Computed values

Al1 B7 N8 [Imm2]; PBE+D3(BJ); volume per atom: 9.5 A^3/atom
Co2GaSn [P4/mmm], at 3 GPa; PBE; volume per atom: 13.6 A^3/atom